[PBEsol] MgZn2O3 (space group Imm2, #44): formation energy = -1.9 eV/atom